Simulation summary

Calculations on an O atom (neighbours In at 2.05 Å (which has 5 O), In at 2.06 Å (5 O), In at 2.16 Å (6 O); 2.6 Å from the defect) at an O vacancy (charge +2; the missing O was bonded to 4 In; nearest metals In at 2.3 Å, In at 2.4 Å, In at 2.5 Å, In at 2.8 Å and In at 3.0 Å) in amorphous In-Ga-O with In:Ga = 2:1 with r²SCAN ΔSCF (remark: not checked against measurements; a learned potential made the glass; without the cell's charged background, about 0.2 eV higher per unit of positive charge) yield an O 1s BE shift vs. mean O BE of the defect-free film of 0.63 eV.
Calculations on an O atom (bonded to 1 C at 1.45 Å and 1 Al at 1.76 Å with an angle of 138°; 2.4 Å from the defect's centre; 0.6 Å into the amorphous Al2O3 from the interface at the C face (000-1) of 4H-SiC) at an O vacancy (charge 0; 1.8 Å into the amorphous Al2O3 from the interface at the C face (000-1) of 4H-SiC) in a stack of heterostructure of Al2O3 on 4H-SiC with (0001) substrate orientation with PBEsol ΔSCF on HSE06 geometries (remark: atoms' shifts narrowly missed their lab check; one small model of the interface) yield a ΔE_B(O 1s) referenced to the average line position inside the a-Al2O3 layer without the defect of -0.20 eV, an initial-state term of the O 1s XPS chemical shift, measured from the mean peak position within the amorphous Al2O3 layer of the model without the defect of 0.76 eV and a screening contribution to the O 1s binding-energy shift with respect to the average inside the a-Al2O3 without the defect of -0.96 eV.
Calculations on an O atom (neighbours Ga at 1.84 Å (which has 4 O), Ga at 1.89 Å (5 O), Ga at 2.22 Å (5 O); 3.43 Å from the defect) at an O vacancy (charge 0; the missing O was bonded to 3 Ga; nearest metals Ga at 1.5 Å, Ga at 1.6 Å, Ga at 2.6 Å, Ga at 3.5 Å and Zn at 3.5 Å) in amorphous phase of In-Ga-Zn-O with 1:4:1 cation stoichiometry with HSE06 ΔSCF on r²SCAN geometries (remark: not checked against measurements; a learned potential made the glass) yield an O 1s BE shift vs. mean O BE of the defect-free film of -0.52 eV.
Calculations on an O atom (in C2H3O2; bonded to C, and to Zr of the surface) of reacted acetic acid (split into C2H3O2 (on Zr) and H (on O)) on hydroxylated monoclinic ZrO2(001), with 7.5 bridging OH per nm² (coverage 0.93 per nm²) with HSE06 ΔSCF on r²SCAN+rVV10 geometries (remark: not checked against measurements; other products may be lower) yield an O 1s binding energy shift relative to O bonded to C in gas-phase AcOH of -1.63 eV.
With HSE06 ΔSCF on r²SCAN+rVV10 geometries, we obtain for an O atom (in C5H8InO3; bonded to H and In, and to In of the surface; donating an H bond to O) of the adsorbed product of the step O-In(acac)2* + H2O → O-In(OH)(acac)* + Hacac (earlier: In(acac)3 binds at O-H and loses acac as Hacac) on amorphous InGaZnO4 with 6.9 OH per nm² (coverage 0.86 per nm²) (remark: not checked against measurements; one small patch, and a learned potential made the glass; the surface is metastable, as it has a lower form; the product may have lower forms) an O 1s CLS relative to O coordinated to 2 H in an isolated H2O molecule of -4.37 eV.
Calculations on a hydroxyl's O at an O vacancy holding two H (charge +2) in amorphous phase of In-Ga-Zn-O with 1:1:4 cation stoichiometry with LAK ΔSCF on r²SCAN geometries (remark: a learned potential made the glass; without the cell's charged background, about 0.2 eV higher per unit of positive charge; some sites aren't minima in HSE06) yield an avg. ΔBE(O 1s) (6 sites, vs. mean O BE of the defect-free film) of 1.56 eV, a ΔBE(O 1s) relative to the O mean in the defect-free film (min of 6 sites) of 0.99 eV and a highest O 1s core-level shift among 6 sites, relative to the mean O 1s binding energy of the defect-free film of 2.07 eV.
Calculations on an O atom (bonded to 3 Al at 1.73 to 1.83 Å; 4.3 Å from the defect's centre; 3.1 Å into the amorphous Al2O3 from the interface) at an O vacancy (charge 0; 0.5 Å into the amorphous Al2O3 from the interface) in a stack of non-crystalline ZrO2 layer over a non-crystalline Al2O3 underlayer with r²SCAN ΔSCF on HSE06 geometries (remark: atoms' shifts narrowly missed their lab check; one small model of the interface) yield an O 1s core-level shift relative to the same atom in the defect-free structure of 0.01 eV.
Calculations on an O atom (of a hydroxyl; neighbours Zn at 2.05 Å (which has 5 O), Zn at 2.05 Å (4 O); H at 0.974 Å; 0.97 Å from the defect) at interstitial H (charge -1; as a hydroxyl; nearest metals Zn at 2.5 Å, Zn at 2.7 Å, In at 2.8 Å, In at 2.8 Å and In at 3.0 Å) in amorphous In-Zn-O with In:Zn = 1:1 with r²SCAN ΔSCF (remark: a learned potential made the glass; it may ionize in a larger cell; metals trap two of the electrons, and in HSE06 such forms are almost never as stable as charge +1; without the cell's charged background, about 0.2 eV higher per unit of positive charge) yield an O 1s BE shift vs. mean O BE of the defect-free film of 0.15 eV.